Computed values

DD-RSH-CAM gives ordered In<sub>0.25</sub>Al<sub>0.75</sub>Sb<sub>0.25</sub>As<sub>0.75</sub> (P3m1) ((10-10)-plane biaxial strain: -3%) a calculated smallest direct gap of 0.989 eV.
r2SCAN meta-GGA gives Al4PAs3 (Amm2) (at 6 GPa) a lattice constant a of 3.892 Å, a lattice constant b of 7.783 Å, a lattice constant c of 11.00 Å, a density of 3.624 g/cm³, a mean distance to the nearest neighbour of 2.365 Å and a shortest distance from As to its first shell of neighbours of 2.387 Å.
DSH gives Rb2LiBi (Cmcm) (-1% biaxial strain in the (001) plane) a calculated smallest direct gap of 1.454 eV.
HSE06 hybrid DFT gives TaPt<sub>2</sub>Ni (I4/mmm) a calculated band gap of 0.00 eV.
SCAN predicts that Mg2Ni3As (R-3m) (remark: doubtful: it includes the strain energy of another functional's geometry) has a formation energy of -0.44 eV/atom.
HSE06 hybrid DFT gives ordered Cd<sub>0.25</sub>Hg<sub>0.75</sub>Se (Cm) (remark: doubtful: it includes the strain energy of another functional's geometry) an energy of mixing from CdSe and HgSe in the P63mc structure of 2.967 meV/atom.
PET-MAD-S 1.6 (machine-learned potential) gives YPt<sub>3</sub>Ge (P4mm) a lowest optical phonon at the zone centre (negative if imaginary) of 67.28 cm⁻¹.
HSE12s+SOC predicts that RbTlO (R3m) has a volume of 24.0 Å³/atom.
HSE06 hybrid DFT gives HfPdCuIn (F-43m) (+1.5% biaxial strain in the (110) plane) a density of states within about 0.2 eV of the Fermi level of 0.294 states/eV per atom, a mean Fermi velocity of 6.113 10⁵ m/s, an energy relative to the unstrained cell of 5.554 meV/atom and a mean in-plane stress, positive in tension of 3.389 GPa.
r2SCAN meta-GGA gives TiWAl (I4mm) a resistivity times mean free path, ρλ (in the basal plane) of 8.720 10⁻¹⁶ Ω m² and a resistivity times mean free path, ρλ (along c) of 32.51 10⁻¹⁶ Ω m².
HISS gives Au<sub>7</sub>Co (Fm-3m) (remark: not the ground state) a density of states within about 0.2 eV of the Fermi level of 0.254 states/eV per atom, a spin polarisation near the Fermi level of 0.45 % and a largest spin moment on one atom of 2.041 μB.
DFT (PBEsol) predicts that Hf<sub>2</sub>Si (I4/mcm) (uniaxial strain ∥ [110]: +1%) has a volume of 18.3 Å³/atom.